Simulation summary

| crystal | space group | system | theory | remark | ω_max(Γ) [1/cm] |
|---|---|---|---|---|---|
| MoHfN2 | P-6m2 | - | PET-OMat-S (machine-learned potential) | without LO-TO splitting | 578 |
| FeBr2 | - | two-dimensional crystal | PET-OMat-S (machine-learned potential) | without LO-TO splitting | 222 |
| LaKTe2 | R-3m | under uniaxial strain of -3% in the [1-100] direction | GGA-PBEsol | without LO-TO splitting | 151 |
| CaF2-type NiSi2 | - | - | CHGNet 0.3.0 (machine-learned potential) | without LO-TO splitting | 56 |